First-principles data

GaAl6As7 (#119); PBEsol; volume: 22.8 Å^3/atom